{"formula": "tungstenite (tungsten disulfide)", "sg": "P6_3/mmc", "case": "vacancy–carbon defect pair (V_S–C_S), 2H, expt. lattice, q = 0, defect point group C_3v", "xc": "r2SCAN", "average distance between the defect C atom and 3 neighboring W atoms [Å]": 1.966, "total spin moment m_spin [Bohr magnetons]": 0}